Computed values

We ran HSE06 on TiTa2SiC4 (P3m1, trigonal) (ordered, space group P3m1, 30% unlike pairs) (remark: doubtful: it includes the strain energy of another functional's geometry) and found that its energy relative to the P3m1 order with 40% unlike pairs is -12.30 meV/atom.